At the r2SCAN+rVV10 with HSE06 band edges level, a vacant antimony site (Va_Sb) in cubic ordered In0.75Al0.25Sb in P-43m, no. 215 (under the most favorable growth conditions for the defect) (remark: further charges may be stable) shows a charge-state -3 formation energy (E_F at the VB maximum) of 4.77 eV.

According to r2SCAN with HSE06 band edges, a neodymium-on-strontium substitution (Nd_Sr) in tetragonal distrontium zinc disilicate (Sr2ZnSi2O7) in P-42_1m, no. 113 (under the most favorable growth conditions for the defect) (remark: further charges may be stable) has a charge-state +1 formation energy (E_F at the VB maximum) of -3.30 eV, a charge-state 0 formation energy (E_F at the VB maximum) of 1.85 eV and a charge-state -1 formation energy (E_F at the VB maximum) of 8.23 eV.

According to r2SCAN with HSE06 band edges, a thallium-on-lead substitution (Tl_Pb) in orthorhombic lead uranate (PbUO4) in Pbcm, no. 57 (under the most favorable growth conditions for the defect) has a charge-state +1 formation energy (E_F at the VB maximum) of 0.11 eV, a charge-state 0 formation energy (E_F at the VB maximum) of 1.28 eV and a charge-state -1 formation energy (E_F at the VB maximum) of 1.97 eV.

At the r2SCAN with HSE06 band edges level, Si vacancy in X2-Y2SiO5 in C2/c (in the growth that favours it most) shows a charge-state -2 formation energy (E_F at the VB maximum) of 10.82 eV, a charge-state -3 formation energy (E_F at the VB maximum) of 14.21 eV and a charge-state -4 formation energy (E_F at the VB maximum) of 17.34 eV.

At the r2SCAN+rVV10 with HSE06 band edges level, a vanadium-on-platinum substitution in α-platinum(IV) oxide in P6_3mc, no. 186 (reservoirs: phases into which the host would decompose) shows a charge-state +1 formation energy (E_F at the VB maximum) of 0.64 eV, a charge-state 0 formation energy (E_F at the VB maximum) of 1.59 eV and a charge-state -1 formation energy (E_F at the VB maximum) of 3.57 eV.

At the r2SCAN with HSE06 band edges level, a magnesium atom occupying a samarium lattice site in BaSm₂PtO₅ in P4/mbm, No. 127 (in the growth that favours it most) (remark: further charges may be stable) shows a charge-state 0 formation energy (E_F at the VB maximum) of 1.73 eV and a charge-state -1 formation energy (E_F at the VB maximum) of 2.37 eV.

According to r2SCAN with HSE06 band edges, a vacant oxygen site (Va_O) in orthorhombic TlVO(SO4)2 in P2_12_12_1, no. 19 (4a site (0.05, 0.59, 0.36), most favorable growth conditions for the defect) (remark: further charges may be stable) has a charge-state +2 formation energy (E_F at the VB maximum) of -2.20 eV, a charge-state +1 formation energy (E_F at the VB maximum) of -0.56 eV and a charge-state 0 formation energy (E_F at the VB maximum) of 1.81 eV.

At the r2SCAN with HSE06 band edges level, a cerium-on-zinc substitution (Ce_Zn) in tetragonal BeZnSi2P4 in I-4, no. 82 (under the most favorable growth conditions for the defect) shows a charge-state +2 formation energy (E_F at the VB maximum) of 2.06 eV, a charge-state +1 formation energy (E_F at the VB maximum) of 2.17 eV, a charge-state 0 formation energy (E_F at the VB maximum) of 3.90 eV, a charge-state -1 formation energy (E_F at the VB maximum) of 5.96 eV and a charge-state -2 formation energy (E_F at the VB maximum) of 8.39 eV.

At the r2SCAN with HSE06 band edges level, a fluorine-on-selenium substitution (F_Se) in tetragonal copper selenophosphate (Cu3PSe4) in I-42m, no. 121 (under the most favorable growth conditions for the defect) shows a charge-state -1 formation energy (E_F at the VB maximum) of 1.95 eV.

At the r2SCAN with HSE06 band edges level, a fluorine-on-oxygen substitution (F_O) in monoclinic Lu2WO6 (lutetium tungsten oxide) in P2/c, no. 13 (4g (0.01, 0.14, 0.89), in the defect's most favourable growth limit) (remark: further charges may be stable) shows a charge-state +1 formation energy (E_F at the VB maximum) of -2.90 eV and a charge-state 0 formation energy (E_F at the VB maximum) of 0.66 eV.

At the r2SCAN+rVV10 with HSE06 band edges level, a selenium-on-zinc antisite defect (Se_Zn) in cubic ordered Cd0.75Zn0.25Se in P-43m, no. 215 (under the most favorable growth conditions for the defect) (remark: further charges may be stable) shows a charge-state +2 formation energy (E_F at the VB maximum) of 0.89 eV, a charge-state +1 formation energy (E_F at the VB maximum) of 1.08 eV, a charge-state 0 formation energy (E_F at the VB maximum) of 1.55 eV, a charge-state -1 formation energy (E_F at the VB maximum) of 3.13 eV and a charge-state -2 formation energy (E_F at the VB maximum) of 4.66 eV.

At the r2SCAN+rVV10 with HSE06 band edges level, O on Se's site in Sb2Se3 in C2/m (site 4i at 0.12 0 0.96, in the growth that favours it most) shows a charge-state +2 formation energy (E_F at the VB maximum) of 1.28 eV and a charge-state 0 formation energy (E_F at the VB maximum) of 0.85 eV.

At the r2SCAN+rVV10 with HSE06 band edges level, a vacant mercury site (Va_Hg) in tetragonal ordered Mg0.2Hg0.8S in I-4m2, no. 119 (crystallographic site 4e at (0, 0, 0.2), synthesis conditions most favoring the defect) (remark: further charges may be stable) shows a charge-state +4 formation energy (E_F at the VB maximum) of -0.18 eV, a charge-state +3 formation energy (E_F at the VB maximum) of 0.36 eV, a charge-state +2 formation energy (E_F at the VB maximum) of 0.39 eV, a charge-state +1 formation energy (E_F at the VB maximum) of 1.32 eV, a charge-state 0 formation energy (E_F at the VB maximum) of 1.55 eV and a charge-state -2 formation energy (E_F at the VB maximum) of 2.71 eV.

At the r2SCAN+rVV10 with HSE06 band edges level, a tungsten-on-antimony substitution (W_Sb) in triclinic CsSbH2Cl8 in P-1, no. 2 (reservoirs: phases into which the host would decompose) (remark: further charges may be stable) shows a charge-state +1 formation energy (E_F at the VB maximum) of -1.69 eV and a charge-state 0 formation energy (E_F at the VB maximum) of 0.12 eV.

According to r2SCAN+rVV10 with HSE06 band edges, a lithium-on-magnesium substitution (Li_Mg) in trigonal Mg2In2Se5 (magnesium indium selenide) in P-3m1, no. 164 (under the most favorable growth conditions for the defect) has a charge-state +1 formation energy (E_F at the VB maximum) of 0.97 eV, a charge-state 0 formation energy (E_F at the VB maximum) of 1.03 eV and a charge-state -1 formation energy (E_F at the VB maximum) of 1.53 eV.

According to r2SCAN with HSE06 band edges, a sulfur-on-phosphorus substitution (S_P) in orthorhombic trilithium heptaphosphide (Li3P7) in P2_12_12_1, no. 19 (4a site (0.03, 0.93, 0.23), most favorable growth conditions for the defect) (remark: further charges may be stable) has a charge-state +1 formation energy (E_F at the VB maximum) of 0.90 eV, a charge-state 0 formation energy (E_F at the VB maximum) of 2.41 eV and a charge-state -1 formation energy (E_F at the VB maximum) of 3.83 eV.

At the r2SCAN with HSE06 band edges level, a fluorine-on-oxygen substitution (F_O) in rhombohedral bismuth scandium oxide (BiScO3) in R3c, no. 161 (under the most favorable growth conditions for the defect) shows a charge-state +1 formation energy (E_F at the VB maximum) of -2.05 eV, a charge-state 0 formation energy (E_F at the VB maximum) of 1.39 eV and a charge-state -1 formation energy (E_F at the VB maximum) of 4.98 eV.

At the r2SCAN with HSE06 band edges level, a lanthanum-on-strontium substitution (La_Sr) in hexagonal SVAP (Sr5V3O12F) in P6_3/m, no. 176 (Wyckoff 4f, x = 1/3, y = 2/3, z = 0.0, chemical potentials most favourable to this defect) (remark: further charges may be stable) shows a charge-state +1 formation energy (E_F at the VB maximum) of -3.94 eV and a charge-state 0 formation energy (E_F at the VB maximum) of 0.74 eV.

At the r2SCAN with HSE06 band edges level, a germanium-on-calcium antisite defect (Ge_Ca) in triclinic calcium metagermanate (CaGeO3) in P-1, no. 2 (2i site at (0.07, 0.43, 0.17), under the growth conditions most favorable for the defect) (remark: further charges may be stable) shows a charge-state +2 formation energy (E_F at the VB maximum) of -4.95 eV, a charge-state +1 formation energy (E_F at the VB maximum) of -1.15 eV and a charge-state 0 formation energy (E_F at the VB maximum) of 1.67 eV.

At the r2SCAN+rVV10 with HSE06 band edges level, a carbon-on-oxygen substitution (C_O) in orthorhombic AgVO3·H2O in Pnma, no. 62 (4c site (0.12, 0.25, 0.95), most favorable growth conditions for this defect) shows a charge-state +2 formation energy (E_F at the VB maximum) of 4.12 eV, a charge-state +1 formation energy (E_F at the VB maximum) of 5.43 eV, a charge-state 0 formation energy (E_F at the VB maximum) of 7.03 eV, a charge-state -1 formation energy (E_F at the VB maximum) of 8.92 eV and a charge-state -2 formation energy (E_F at the VB maximum) of 11.38 eV.

At the r2SCAN+rVV10 with HSE06 band edges level, a lithium-on-strontium substitution (Li_Sr) in orthorhombic SrCaMgSbAs in Cmc2_1, no. 36 (under the most favorable growth conditions for the defect) shows a charge-state 0 formation energy (E_F at the VB maximum) of 2.29 eV and a charge-state -1 formation energy (E_F at the VB maximum) of 2.34 eV.

At the r2SCAN with HSE06 band edges level, Li on Sr's site in SrYF5 in C2/c (in the growth that favours it most) (remark: further charges may be stable) shows a charge-state +1 formation energy (E_F at the VB maximum) of 1.96 eV, a charge-state 0 formation energy (E_F at the VB maximum) of 1.25 eV and a charge-state -1 formation energy (E_F at the VB maximum) of 3.73 eV.

According to r2SCAN with HSE06 band edges, a magnesium-on-aluminum substitution (Mg_Al) in monoclinic ordered In0.125Al0.875N in Cm, no. 8 (Wyckoff 2a, (x, y, z) = (0.09, 0, 0.67), μ_i fixed by the compound's decomposition products) (remark: further charges may be stable) has a charge-state 0 formation energy (E_F at the VB maximum) of 1.61 eV and a charge-state -1 formation energy (E_F at the VB maximum) of 2.49 eV.

According to r2SCAN with HSE06 band edges, a vacant zinc site (Va_Zn) in zinc(II) selenide (ZnSe) (under the most favorable growth conditions for the defect) has a charge-state +2 formation energy (E_F at the VB maximum) of 1.73 eV, a charge-state -1 formation energy (E_F at the VB maximum) of 2.44 eV and a charge-state -2 formation energy (E_F at the VB maximum) of 3.42 eV.